First-principles data

formula	space group	case	theory	result
monoclinic Na3Pr2YO6	C2/c	-	r2SCAN+rVV10, without spin-orbit coupling, averaged at 300 K, over all directions	average effective mass of holes 9.82 m₀
tetragonal Ag2ZnO2	P41212	-	HSE06	computed Eg^dir 1.29 eV; computed SOC-corrected band gap 1.27 eV; density 7.22 g/cm3; energy relative to competing phases 50 meV/atom
monoclinic TiB2O5	P21/c	-	r2SCAN	density 3.91 g/cm3; energy relative to competing phases 85 meV/atom; E_coh 6.66 eV atom⁻¹
tetragonal ScNbSi	P4/nmm	-	r2SCAN	density 4.93 g/cm3; energy relative to competing phases 0 meV/atom; E_coh 5.74 eV atom⁻¹; electronic density of states at the Fermi level N(EF) 0.47 per eV per atom
Sc4GeS2	Cmcm	(131) surface	r2SCAN	surface energy γ 1.1 J m-2
triclinic Cd4Zn4SeS7	P1	-	HSE06	computed Eg^dir 2.59 eV; computed SOC-corrected band gap 2.55 eV
Cu17Au5Tl2	I4/mmm	-	r2SCAN	density 11.83 g/cm3; E_coh 3.63 eV atom⁻¹; electronic density of states at the Fermi level N(EF) 0.266 per eV per atom
triclinic Ru4Ir6Sb11Te9	P1	-	r2SCAN+rVV10	magnetic moment per atom 0.0 Bohr magnetons per atom
rhombohedral CaHf2Be3	R-3m	-	r2SCAN	volume per atom 19 A^3/atom
cubic Ca2MoH6	Fm-3m	-	r2SCAN	enthalpy of formation -0.4 eV atom⁻¹
monoclinic NaSc2HfTaN5	Cm	-	r2SCAN	magnetic moment per atom 0.0 Bohr magnetons per atom
LiAg24Ca7F48	Cmm2	-	HSE06	computed Eg 0.4 eV
monoclinic HgPtS2	P21/c	-	r2SCAN	volume per atom 21 A^3/atom
ZrPt2	Pnma	-	r2SCAN	magnetic moment per atom 0.0 Bohr magnetons per atom
orthorhombic pentalithium aluminate (Li5AlO4)	Pmmn	-	r2SCAN	electronic part of the relative permittivity at the r²SCAN level 2.65
monoclinic Fe3Sn4	C2/m	-	r2SCAN	largest local moment 2.66 Bohr magnetons; μ0M 0.00 T; absolute value of the spin polarization at EF 0.00 %; ferromagnetic stabilization energy relative to the lowest competing magnetic order -19 meV per magnetic atom